Simulation summary

[hybrid DFT (HSE06)] LaCr2Ge2C (space group P4/mmm): calculated bandgap energy = 0.00 eV
[PET-OMat-S (machine-learned potential)] LaNi2Ga (space group P63/mmc): E_form = -0.52 eV per atom
[DFT-PBEsol] Fe₂YLaGe₂Si₄ (space group Amm2): elastic Debye temperature θD = 439.4 K
[DFT (LDA)] ordered AlAs₀.₂₅Sb₀.₇₅ (space group Pmm2) (remark: doubtful): harmonic average of the effective mass of holes over crystal directions = 0.173 m_e
[DFT-PBEsol] Cs₄IF₃ (space group Pm-3m): electron effective mass = 0.44 m_e
[r2SCANh] GaLiSSe (space group I2₁2₁2₁), biaxially strained by -3% in the (010) plane, cell otherwise fixed: calculated direct gap Eg,dir = 3.963 eV, energy relative to the unstrained structure = 13.13 meV/atom, average in-plane stress (tensile positive) = -3.480 GPa
[DFT-PBEsol] Sn₂Pt₃S₂ (space group R-3m): lowest Γ-point phonon frequency excluding acoustic modes (imaginary reported as negative) = -34.45 cm⁻¹
[DFT (LDA)] germanium disulfide (GeS₂) (space group I-42d), under biaxial strain of -1.5% in the (001) plane (remark: doubtful: it relaxed to a cell whose proportions differ from the given one's by over 8%): calculated bandgap energy = 2.15 eV; vs experiment: unstrained GeS2 (phase not stated): band gap = 3.4 eV
[r2SCAN-L] ordered Zr₀.₅Ti₀.₅WSi (space group P4mm): D(E) averaged from about 0.2 eV below to about 0.2 eV above EF = 0.650 states/eV per atom
[vdW-DF2] GeSi₂C₃ (space group Cm), under biaxial strain of -1% in the (001) plane: energy relative to the unstrained structure = 3.102 meV/atom, average in-plane stress (tensile positive) = -4.120 GPa
[DFT (LDA)] L10 GaTi: D(E) averaged from about 0.2 eV below to about 0.2 eV above EF = 0.674 states/eV per atom, average electron speed at the Fermi level = 4.311 10⁵ m/s
[DFT (LDA)] Al₂Nb₂Zr (space group P4/mbm): D(E) averaged from about 0.2 eV below to about 0.2 eV above EF = 0.659 states/eV per atom
[PBEsol+D3(BJ)] ordered Si₀.₅Ge₀.₁Sn₀.₄ (space group I-4m2): atomic volume = 25.4 Å3/atom
[hybrid DFT (HSE06)] InCd₂AuSe₄ (space group Cm): calculated bandgap energy = 0.36 eV
[BLYP] GaNi₂Pd (space group P4/mmm): E_form = -0.23 eV per atom
[HISS] Mn₄CdSe₄Te (space group Cm), fixed CdZn₄Se₄Te cell: magnetic moment per atom = 2.00 Bohr magnetons per atom
[hybrid DFT (HSE06)] Zr2AgIn (space group P4/mmm): D(E) averaged from about 0.2 eV below to about 0.2 eV above EF = 0.730 states/eV per atom, average electron speed at the Fermi level = 3.682 10⁵ m/s, G_VRH = 38.08 GPa, Young's modulus (Voigt–Reuss–Hill average) = 101.9 GPa, elastic stiffness coefficient c11 = 128.9 GPa, elastic stiffness coefficient c12 = 90.19 GPa
[hybrid DFT (HSE06)] SnCdLi₂Br₆ (space group R3): calculated bandgap energy = 3.33 eV
[revPBE0] ordered MgS₀.₈Se₀.₂ (space group R3m): calculated bandgap energy = 4.47 eV
[hybrid DFT (HSE06)] Ge₃C (space group R3m): D(E) averaged from about 0.2 eV below to about 0.2 eV above EF = 0.074 states/eV per atom
[hybrid DFT (HSE06)] ordered Sc₀.₄In₀.₂Al₀.₄N (space group C2/m), under biaxial strain of -1% in the (001) plane: calculated bandgap energy = 3.04 eV
[DFT (LDA)] Ti2Ru3Al (space group P4/mmm), +2.4% biaxial strain in the (001) plane: calculated bandgap energy = 0.00 eV
[DFT-PBEsol] RhV₄ (space group C2/m): elastic Debye temperature θD = 473.2 K
[DFT-PBEsol] Cd3Zn3S4Se2 (space group P3m1): E_form = -0.67 eV per atom
[PET-OMAD-S (machine-learned potential)] AuCuLu₁₀ (space group I4/mmm), uniaxial strain ε = -1.2% along [001]: lowest Γ-point phonon frequency excluding acoustic modes (imaginary reported as negative) = 43.97 cm⁻¹
[MS-PBEl] Hf₂GeN₄ (space group I-42d): atomic volume = 12.7 Å3/atom
[hybrid DFT (HSE06)] AlCaSr (space group P4/nmm), fixed SrCaZn cell: D(E) averaged from about 0.2 eV below to about 0.2 eV above EF = 0.680 states/eV per atom
[DFT (LDA)] AlGa₂AsSb₂ (space group P3m1): lowest Γ-point phonon frequency excluding acoustic modes (imaginary reported as negative) = 44.97 cm⁻¹
[mBEEF] ordered CuS₀.₅Te₀.₅ (space group R3m): D(E) averaged from about 0.2 eV below to about 0.2 eV above EF = 0.801 states/eV per atom, average electron speed at the Fermi level = 4.577 10⁵ m/s
[hybrid DFT (HSE06)] Zn₂Ru₄TiGe (space group P4/mmm): atomic volume = 13.5 Å3/atom
[DFT-PBEsol] Fe2NiZnC (space group P4/mmm): calculated bandgap energy = 0.00 eV
[hybrid DFT (HSE06)] Zn₂MgPBr₃ (space group Pm), fixed CdZn₂PBr₃ cell: calculated bandgap energy = 2.83 eV